Compound & Method & Remark & Reaction energy (each species adsorbed separately) [eV] \\
\hline
the reaction CNH* → CN* + H* on Mo(110) & rev-vdW-DF2 & not checked against measurements & -0.74 \\
the reaction BCl* + H* → HCl* + B* on Ru(0001) & optB88-vdW//rev-vdW-DF2 & not checked against measurements & 1.64 \\